Calculated properties

hydroxylated monoclinic ZrO2(-111), with 2.3 terminal OH, 2.3 bridging OH and 2.3 H2O per nm², etch step *Zr + *OH + HI(g) → *Zr-I + H2O(g) (HI turning OH into H2O), 1.33 nm² cell / HSE06-D3(BJ)//r²SCAN+rVV10 (remark: not checked against measurements; no saddle was found) / overall activation energy (maximum energy rise from any state to any later state, desorption included) 1.10 eV
MoSi2 in I4/mmm, Cr on Mo's site, rich limits set by the pure elements or spontaneous vacancies, ignoring other compounds / optB86b-vdW on r²SCAN geometries (remark: not checked against measurements; may not be converged with the cell's size) / solution energy of Cr under Mo-rich conditions, relative to bulk Cr 0.62 eV / solution energy of Cr under Si-rich conditions, relative to bulk Cr -0.76 eV